Computed values

Ti2Te3 (space group P-31c), +1.6% uniaxial strain along [0001], other dimensions held / r2SCAN meta-GGA / average nearest-neighbor distance ⟨dNN⟩: 2.783 Å / shortest center-to-vertex distance in the Ti coordination polyhedron: 2.780 Å / longest Ti–X distance (X = first-shell neighbor): 3.090 Å
Ba4InScSe10Y2 (space group Cm) / r2SCAN meta-GGA / electron effective mass: 0.53 m₀
Pt3Cd3Pb2 (space group Pmm2) / DFT (PBEsol) / mass density: 13.70 g cm⁻³ / average nearest-neighbor distance ⟨dNN⟩: 2.818 Å / lattice parameter a: 4.307 Å / cell length b: 5.996 Å / unit-cell edge length c: 6.276 Å / mean first-shell distance at the Pb site: 3.150 Å
Ge9Si7 (space group Cm) / AM05 / atomic volume: 22 Å3/atom
C2Ge2Si3Sn (space group Amm2) / SCAN / atomic volume: 16 Å3/atom
Mn4Si2Zr (space group P4_2/mnm) / DFT (PBE) / enthalpy of formation: -0.5 eV per atom
O6Si2Ti (space group C222) / SevenNet-0 (machine-learned potential) / enthalpy of formation: -2.9 eV per atom
KBiTe2 (space group R-3m), +1.6% biaxial strain in the (0001) plane, other dimensions held / WC / electron effective mass: 0.14 m₀
AlCu2InSe4 (space group P-3m1), +2.25% [11-20] uniaxial strain, lateral dimensions fixed / PBEsol+D3 (remark: doubtful) / electron effective mass: 0.30 m₀
Co4NiSi10 (space group R-3m), (0001) in-plane biaxial strain of +3%, no out-of-plane cell relaxation / DFT (PBEsol) / average nearest-neighbor distance ⟨dNN⟩: 2.317 Å / shortest center-to-vertex distance in the Si coordination polyhedron: 2.285 Å / longest Si–X distance (X = first-shell neighbor): 2.750 Å
CrLiO4Ti (space group Imma), under biaxial strain of +1.6% in the (010) plane / DFT (PBEsol) / lattice parameter a: 5.874 Å / cell length b: 5.853 Å / unit-cell edge length c: 8.353 Å / mass density: 3.951 g cm⁻³ / average nearest-neighbor distance ⟨dNN⟩: 1.971 Å / shortest center-to-vertex distance in the Cr coordination polyhedron: 1.983 Å
MgO3Zn2 (space group R3), at a pressure of 5 GPa / DFT (PBEsol) / dilatation ΔV/V: -3.345 %
Ge3N8Si3 (space group P-6), under biaxial strain of -1% in the (0001) plane / HSE06@PBE / calculated Eg (direct): 4.932 eV
GeHf2Ni3 (space group P6_3/mmc) / DFT (PBE) / net magnetization: 0.0 Bohr magnetons per atom
InN2Sc (space group R3m) / WC / harmonic mean of the directional hole effective masses: 0.942 m₀
BaNb2O6Sr (space group P4/mmm), under biaxial strain of +1% in the (100) plane / SevenNet-l3i5 (machine-learned potential) / strain energy: 2.986 meV/atom / mean in-plane stress (negative in compression): 3.342 GPa